DFT results

formula  case  method  remark  result
PH3 on F-terminated monoclinic HfO2(-111), 18.3 F per nm²  intact molecule, surface coverage 0.76 nm^-2  r2SCAN+rVV10  the surface is metastable, as it has a lower form; a bond of the surface opens  deformation energy of the surface 0.44 eV; deformation energy of the adsorbate 0.09 eV; interaction energy of the deformed adsorbate and surface -1.21 eV; nonlocal dispersion term of the adsorption energy -0.22 eV; zero-point energy change on adsorption 0.10 eV; highest harmonic wavenumber of the adsorbate 2485 cm-1
Ta(NMe2)5 adsorbed on amorphous SiO2 with 4.1 OH per nm²  intact molecule, surface coverage 0.69 nm^-2  r2SCAN+rVV10  one small patch, and a learned potential made the glass; the surface is metastable, as it has a lower form; at best metastable, as a reacted form is lower in r2SCAN+rVV10  deformation energy of the surface 0.23 eV; deformation energy of the adsorbate 0.23 eV; interaction energy of the deformed adsorbate and surface -1.62 eV; nonlocal dispersion term of the adsorption energy -0.74 eV
NH2 adsorbed on a bare Cu2O(111) slab  intact molecule, surface coverage 0.81 nm^-2  r2SCAN+rVV10  distant slab atoms move, so it may depend on the cell's size; the surface is metastable, as it has a lower form  deformation energy of the surface 0.44 eV; deformation energy of the adsorbate 0.03 eV; interaction energy of the deformed adsorbate and surface -3.32 eV; nonlocal dispersion term of the adsorption energy -0.13 eV; zero-point energy change on adsorption 0.20 eV; highest harmonic wavenumber of the adsorbate 3543 cm-1
CH3F on Si(100)(2×1) with a single OH and a single H on each dimer, the OH groups aligned on one side of the row  intact molecule, surface coverage 0.85 nm^-2  r2SCAN+rVV10  -  deformation energy of the surface 0.04 eV; deformation energy of the adsorbate 0.00 eV; interaction energy of the deformed adsorbate and surface -0.38 eV; nonlocal dispersion term of the adsorption energy -0.13 eV; zero-point energy change on adsorption 0.03 eV; highest harmonic wavenumber of the adsorbate 3155 cm-1
Nb(NtBu)(NEt2)3 adsorbed on hydroxylated α-Al2O3(0001), with 15.3 bridging OH per nm²  intact molecule, surface coverage 0.73 nm^-2  r2SCAN+rVV10  -  deformation energy of the surface 0.03 eV; deformation energy of the adsorbate 0.16 eV; interaction energy of the deformed adsorbate and surface -1.37 eV; nonlocal dispersion term of the adsorption energy -0.95 eV
NEt3 adsorbed on hydroxylated anatase TiO2(001), with 4.7 terminal OH per nm²  coverage 0.78 per nm², intact  r2SCAN+rVV10  the real surface's reconstruction is left out; at best metastable, as a reacted form is lower in r2SCAN+rVV10  deformation energy of the surface 0.61 eV; deformation energy of the adsorbate 0.17 eV; interaction energy of the deformed adsorbate and surface -1.75 eV; nonlocal dispersion term of the adsorption energy -0.57 eV
HCl on a-Si3N4 with 4.3 F and 4.3 NH per nm²  intact molecule, surface coverage 0.86 nm^-2  r2SCAN+rVV10  one small patch, and a learned potential made the glass; the surface is metastable, as it has a lower form  deformation energy of the surface 0.07 eV; deformation energy of the adsorbate 0.09 eV; interaction energy of the deformed adsorbate and surface -0.64 eV; nonlocal dispersion term of the adsorption energy -0.13 eV; zero-point energy change on adsorption 0.05 eV; highest harmonic wavenumber of the adsorbate 1944 cm-1
Ti(OiPr)4 adsorbed on bare monoclinic ZrO2(-111)  intact molecule, surface coverage 0.56 nm^-2  r2SCAN+rVV10  at best metastable, as a reacted form is lower in r2SCAN+rVV10  deformation energy of the surface 0.54 eV; deformation energy of the adsorbate 1.17 eV; interaction energy of the deformed adsorbate and surface -5.47 eV; nonlocal dispersion term of the adsorption energy -1.13 eV
H2 adsorbed on TiN(111), with a full layer of O in the places of the next N  coverage 1.08 per nm², intact  r2SCAN+rVV10  an idealized termination  deformation energy of the surface 0.00 eV; deformation energy of the adsorbate 0.00 eV; interaction energy of the deformed adsorbate and surface -0.04 eV; nonlocal dispersion term of the adsorption energy -0.04 eV; zero-point energy change on adsorption 0.03 eV; highest harmonic wavenumber of the adsorbate 4411 cm-1
GaEt3 adsorbed on bare W(110)  coverage 0.88 per nm², intact  r2SCAN+rVV10  at best metastable, as a reacted form is lower in r2SCAN+rVV10  deformation energy of the surface 0.24 eV; deformation energy of the adsorbate 0.70 eV; interaction energy of the deformed adsorbate and surface -3.45 eV; nonlocal dispersion term of the adsorption energy -0.88 eV
tricarbonyl(1,3-cyclohexadiene)ruthenium adsorbed on Mo(110), with half a layer of O in threefold hollows (2×1)  intact molecule, surface coverage 0.89 nm^-2  r2SCAN+rVV10  at best metastable, as a reacted form is lower in r2SCAN+rVV10  deformation energy of the surface 0.72 eV; deformation energy of the adsorbate 2.86 eV; interaction energy of the deformed adsorbate and surface -5.28 eV; nonlocal dispersion term of the adsorption energy -1.01 eV
GaMe3 adsorbed on 4H-SiC(0001), with one H on each top Si atom  intact molecule, surface coverage 1.02 nm^-2  r2SCAN+rVV10  -  deformation energy of the surface 0.00 eV; deformation energy of the adsorbate 0.02 eV; interaction energy of the deformed adsorbate and surface -0.37 eV; nonlocal dispersion term of the adsorption energy -0.27 eV
MoO2Cl2 adsorbed on fluorinated bixbyite Y2O3(111), with 3.1 bridging F per nm²  coverage 0.52 per nm², intact  r2SCAN+rVV10  at best metastable, as a reacted form is lower in r2SCAN+rVV10  deformation energy of the surface 1.07 eV; deformation energy of the adsorbate 1.58 eV; interaction energy of the deformed adsorbate and surface -5.26 eV; nonlocal dispersion term of the adsorption energy -0.39 eV; zero-point energy change on adsorption 0.04 eV; highest harmonic wavenumber of the adsorbate 941 cm-1
benzene adsorbed on bare Cu(111)  intact molecule, surface coverage 1.14 nm^-2  r2SCAN+rVV10  -  deformation energy of the surface 0.03 eV; deformation energy of the adsorbate 0.01 eV; interaction energy of the deformed adsorbate and surface -0.83 eV; nonlocal dispersion term of the adsorption energy -0.52 eV
HNMe2 adsorbed on GaN(0001), with NH2 on three in four of the top Ga atoms and NH3 on the rest  intact molecule, surface coverage 0.95 nm^-2  r2SCAN+rVV10  the slab has an unscreened polarization field  deformation energy of the surface 0.06 eV; deformation energy of the adsorbate 0.00 eV; interaction energy of the deformed adsorbate and surface -0.56 eV; nonlocal dispersion term of the adsorption energy -0.22 eV